Simulation summary

r²SCAN with independent particles and HSE06's gap, at long wavelengths predicts that TiMoB₂O₈ (I-4m2, no. 119) (gap: HSE06, wavelength: 589, thickness: 500) has a zero-frequency IPA refractive index n(0) of 2.49 and a long-wavelength birefringence in the independent-particle approximation of 0.069.

r²SCAN gives Hf2TlS (P-6m2) a V/N of 20.0 Å³ per atom.

phonons alone in PBEsol, at 300 K gives NaLi2Pd3 (R3m) an electron mean free path at 300 K of 26.6 nm.

vdW-DF3-opt2 predicts that LiWN2H3 (P-6m2) has a volumetric mass density of 5.75 g cm⁻³ and an energy relative to competing phases of 32 meV per atom.

r²SCAN gives Y2Sc3S2 (I4/mmm) a magnetization M of 0.00 μB/atom.

r²SCAN gives Cr₄TaN₅ (P-6m2, no. 187) (remark: the magnetic order is undecided) a largest site-resolved magnetic moment of 2.24 μB and a magnetization of 0.00 T.

HSE06 predicts that Ra₃BaN₄H₄ (I4mm, no. 107) has a computed lowest direct bandgap of 2.08 eV and a bandgap calculated with spin–orbit coupling (SOC) of 1.89 eV.

r²SCAN+rVV10 predicts that Pd2Te3Se3 (R-3m) has a V/N of 22.6 Å³ per atom.

r²SCAN predicts that Hf₅Si₃ (P6₃/mcm, no. 193) has a magnetization M of 0.00 μB/atom.

r²SCAN predicts that NaPt₃Cd₂H (P4/mmm, no. 123) has a formation energy from the elements of -0.27 eV per atom.

r²SCAN predicts that Na₂BiSbS₄ (Ccc2, no. 37) has a V/N of 23.8 Å³ per atom.

r²SCAN+rVV10 predicts that Mg₂BiI (R-3m, no. 166) has a V/N of 30.9 Å³ per atom.

r²SCAN predicts that Cs2Bi2ZrO6 (R-3m) has a computed energy gap of 3.72 eV.

r²SCAN+rVV10 gives GeCl₂ (Pnma, no. 62) a formation energy from the elements of -0.93 eV per atom.

PBEsol, at 300 K with vibrations predicts that YbTiN2 (R-3m) has a mean atomic volume at T = 300 K from the PBEsol functional with lattice vibrations of 11.15 Å³ per atom.

DD-r²SCANH with spin-orbit coupling predicts that BaSr₃H₄I₄ (Pmm2, no. 25) has an excess of the smallest direct bandgap over the fundamental bandgap at the DD-r2SCANH level of 0.00 eV.